Computed values

Task: estimate the r2SCAN result for Zr3NbZn2 [P4/mmm, #123].
Answer: basal-plane ρe-ph at 300 K 43.61 μΩ·cm, phonon-limited resistivity along the c axis at 300 K 130.4 μΩ·cm, electron-phonon coupling parameter 0.937 and 300 K electron mean free path 2.144 nm

Q: What does PBEsol give for Ti6N [P-31m] (remark: doubtful)?
A: The basal-plane ρe-ph at 300 K is 156.1 μΩ·cm, the phonon-limited resistivity along the c axis at 300 K is 77.45 μΩ·cm, the electron-phonon coupling parameter is 0.672 and the 300 K electron mean free path is 2.079 nm.

Q: What does r2SCAN give for Ta2NiAl3 [P6_3/mmc, #194]?
A: The basal-plane ρe-ph at 300 K is 31.55 μΩ·cm, the phonon-limited resistivity along the c axis at 300 K is 9.446 μΩ·cm, the electron-phonon coupling parameter is 0.143 and the 300 K electron mean free path is 13.65 nm.

Q: What does PBEsol give for Ga2NAs [P3m1, #156] (+0.5% biaxial strain in the (0001) plane)?
A: The basal-plane ρe-ph at 300 K is 36.69 μΩ·cm, the phonon-limited resistivity along the c axis at 300 K is 67.15 μΩ·cm, the electron-phonon coupling parameter is 0.270 and the 300 K electron mean free path is 11.76 nm.

Q: What does r2SCAN give for SrPdCu2 [R-3m, #166]?
A: The basal-plane ρe-ph at 300 K is 6.845 μΩ·cm, the phonon-limited resistivity along the c axis at 300 K is 30.09 μΩ·cm, the electron-phonon coupling parameter is 0.274 and the 300 K electron mean free path is 13.56 nm.

Q: What does r2SCAN give for SrPtZn [P-6m2]?
A: The basal-plane ρe-ph at 300 K is 8.987 μΩ·cm, the phonon-limited resistivity along the c axis at 300 K is 22.52 μΩ·cm, the electron-phonon coupling parameter is 0.249 and the 300 K electron mean free path is 15.17 nm.

Task: estimate the PBEsol result for TaZnGaSi [I-4m2].
Answer: basal-plane ρe-ph at 300 K 34.75 μΩ·cm, phonon-limited resistivity along the c axis at 300 K 37.39 μΩ·cm, electron-phonon coupling parameter 0.575 and 300 K electron mean free path 4.828 nm

Q: What does r2SCAN give for Mg4IrPtSi2 [P-6m2, #187]?
A: The basal-plane ρe-ph at 300 K is 5.624 μΩ·cm, the electron-phonon coupling parameter is 0.175 and the 300 K electron mean free path is 26.23 nm.